Computed values

At the r²SCAN molecular dynamics level, a recoiling N atom in BN (hexagonal BN structure, bonded to 3 B, 192-atom cell at 0 K, at r2SCAN+rVV10's lattice, kicked along [0.16 -1 0.84 0.47], 60° from pointing at a bonded neighbour, on a line that passes 1.0 Å from the N atom 4.2 Å ahead) (remark: not checked against measurements) shows a threshold displacement energy for any permanent damage of 23.7 eV and an E_d (Frenkel defect, not necessarily of the primary knock-on atom) of 23.7 eV.
According to r²SCAN molecular dynamics, a primary O recoil in InGaZnO4 (indium gallium zinc oxide) (layered, Ga/Zn-ordered, axes b < a < c, PKA bonded to 1 Ga and 3 In, 182-atom supercell, 0 K, recoil ~3° off [100], 62° from the closest bond direction, impact parameter 0.9 Å to the In atom 3.9 Å ahead) (remark: this method missed its lab check in oxides; may be off, as a trajectory didn't conserve energy well; may depend on the k-points and the cell's size) has a threshold displacement energy for any permanent damage of 13.7 eV and an E_d (Frenkel defect, not necessarily of the primary knock-on atom) of 13.7 eV.
According to RPBE molecular dynamics, a recoiling F atom in AlF3 (α-AlF3 structure, bonded to 2 Al, 176-atom cell at 0 K, kicked along [0.7 0.3 -1 0.95], 28° from pointing at a bonded neighbour, on a line that passes 0.8 Å from the F atom 5.0 Å ahead) (remark: not checked against measurements) has a threshold displacement energy for any permanent damage of 41.0 eV.
At the r²SCAN molecular dynamics level, a primary Ga recoil in GaP (gallium monophosphide) (space group F-43m, cubic) (struck atom coordinated to 4 P, 144 atoms per cell, 0 K, momentum transfer along [-1 1 0.2], 43° off the direction to a bonded atom, Ga lying 3.8 Å downrange at a lateral offset of 0.5 Å) (remark: not checked against measurements) shows a threshold displacement energy for any permanent damage of 12.5 eV and an E_d (Frenkel defect, not necessarily of the primary knock-on atom) of 12.5 eV.
At the r²SCAN molecular dynamics level, a recoiling As atom in InGaAs2 (CuAu-ordered zinc blende structure, bonded to 2 Ga and 2 In, 144-atom cell at 0 K, kicked along [-1 0.89 0.53], 12° from pointing at a bonded neighbour, on a line that passes 0.5 Å from the Ga atom 2.4 Å ahead) (remark: not checked against measurements) shows a threshold displacement energy for any permanent damage of 10.4 eV and an E_d (Frenkel defect, not necessarily of the primary knock-on atom) of 10.4 eV.